La2PbZn5 (Cmcm), r²SCAN geometry, a < c < b setting by r²SCAN + Boltzmann transport with a constant mean free path (remark: not checked against measurements) → transverse Lorentz-force magnetoresistance Δρ/ρ (mean over three axes, B × MFP = 100 T nm) 2.7 %, transverse Lorentz-force magnetoresistance Δρ/ρ (mean over three axes, B × MFP = 1000 T nm) 71 %, orbital Δρ/ρ (B ∥ I, three-axis average, Bℓ = 100 T nm) 1.5 %, orbital Δρ/ρ (B ∥ I, three-axis average, Bℓ = 1000 T nm) 36 %